Simulation summary

Compound  Symmetry  Case  Functional  Ground-state Bader charge of Zr [e]  Change in Zr Bader charge relative to the perfect crystal [e]
monoclinic ZrO2  P21/c  Re on Zr's site, charge +3, atom: Zr with 7 O at 2.04 to 2.31 Å, 4.0 Å from the defect  r²SCAN  2.68  0.02